Within mBEEF, rhombohedral O8 Pb3 Ta2 (#166) (remark: doubtful: it includes the strain energy of another functional's geometry) is found to have a formation energy of -2.2 eV atom⁻¹.

Within LDA+SOC, monoclinic Li1 Mg2 Se4 Tl1 (#8) (remark: doubtful: it includes the strain energy of another functional's geometry) is found to have a formation energy of -0.9 eV atom⁻¹.